First-principles data

Ca2CuPt3 [R-3m] was studied in GGA-PBEsol, where its volume equals 17.7 Å³/atom.

CuCl₃ [C2/m] was studied in HSE06+D3(BJ) (remark: not the ground state; without LO-TO splitting), where its highest zone-center phonon frequency equals 304 cm-1.

Within TM, PtCu₂Ti [P4mm] (remark: doubtful: it includes the strain energy of another functional's geometry) is found to have a formation energy of -0.28 eV/atom.

YGaF6 [Fm-3m] was studied in r²SCAN (remark: doubtful), where its hole mass (harmonic mean over directions) equals 3.837 m_e.

Within optB88-vdW, Ag₇CuBa₄ [Fmm2] (remark: doubtful: it includes the strain energy of another functional's geometry) is found to have an energy of mixing from BaAg2 and BaCu2 in the P6/mmm structure of 5.717 meV/atom.

hafnium indium carbide [R3m] was studied in DFT-LDA, where its density of states within about 0.2 eV of the Fermi level equals 0.253 states/eV per atom, its mean Fermi velocity equals 6.082 10⁵ m/s, its Drude plasma energy (mean over directions) equals 3.971 eV, its Drude plasma energy (in the basal plane) equals 4.738 eV, its Drude plasma energy (along c) equals 1.553 eV and its resistivity times mean free path, ρλ (mean over directions) equals 21.57 10⁻¹⁶ Ω m².

chromium disilicide [Fddd] (+3% biaxial strain in the (001) plane, other dimensions held) was studied in GAM, where its energy relative to the unstrained cell equals 36.10 meV/atom and its mean in-plane stress, positive in tension equals 17.43 GPa.

Within PET-MAD-S 1.6 (machine-learned potential), HfRh2Zn [P4/mmm] is found to have a bulk modulus of 191 GPa.

Na₂N₃Br [P4/mbm] was studied in optB88-vdW (remark: doubtful), where its hole mass (harmonic mean over directions) equals 1.290 m_e.

AlScZnSe₃Te [P1] was studied in GGA-PBEsol, where its bulk modulus equals 32 GPa.

L10 titanium aluminide (+2.4% shear strain between [001] and [110]) was studied in HSE (remark: without LO-TO splitting), where its highest zone-center phonon frequency equals 306 cm-1.

Within HISS, NbPtAl2 [Cmmm] is found to have a volume of 15.4 Å³/atom.